When cubic Laves phase Rh2Y is calculated with r2SCAN, from the optical spectrum, the Drude plasma frequency is 3.70 eV.

We ran r2SCAN+rVV10, from the optical spectrum on layered perovskite MoSr2O4 and found that its Drude plasma frequency is 2.42 eV.

When YCCl in C2/m is calculated with r2SCAN+rVV10, from the optical spectrum, the Drude plasma frequency is 3.92 eV.

When Cd3Si8C8 in P-3m1 is calculated with r2SCAN, from the optical spectrum, the Drude plasma frequency is 3.01 eV.

When niobium indium carbide MAX phase in P63/mmc is calculated with r2SCAN+rVV10, from the optical spectrum, the Drude plasma frequency is 4.26 eV.

We ran PBE, from the optical spectrum on Na2PtIn in F-43m (wavelength: 633, thickness: 10) and found that its Drude plasma frequency is 5.59 eV.

When GaMg2Li in Fm-3m (wavelength: 250, thickness: 10) is calculated with PBE, from the optical spectrum, the Drude plasma frequency is 4.49 eV.

When Ga6CaSr2 in P6/mmm is calculated with r2SCAN, from the optical spectrum, the Drude plasma frequency is 3.75 eV.

When Cu4BaAs2 in Cmmm is calculated with r2SCAN+rVV10, from the optical spectrum, the Drude plasma frequency is 4.43 eV.

We ran PBEsol, from the optical spectrum on PtPd4MgSe in P4/mmm (wavelength: 633, thickness: 10) and found that its Drude plasma frequency is 3.17 eV.

When Sn2RuY in Cmcm (wavelength: 633, thickness: 10) is calculated with PBEsol, from the optical spectrum, the Drude plasma frequency is 3.41 eV.

When TlSc3B in Pm-3m is calculated with r2SCAN, from the optical spectrum, the Drude plasma frequency is 2.84 eV.

We ran r2SCAN, from the optical spectrum on Hg2Cd in P6/mmm (wavelength: 708, thickness: 10) and found that its Drude plasma frequency is 6.61 eV.

When ZrTa2AlC2 in P63/mmc is calculated with r2SCAN, from the optical spectrum, the Drude plasma frequency is 3.84 eV.

We ran r2SCAN, from the optical spectrum on Zr2BBr2 in P-3m1 and found that its Drude plasma frequency is 3.58 eV.

When Cu2LaSrO6 in Fm-3m (wavelength: 633, thickness: 10) is calculated with r2SCAN, from the optical spectrum, the Drude plasma frequency is 4.67 eV.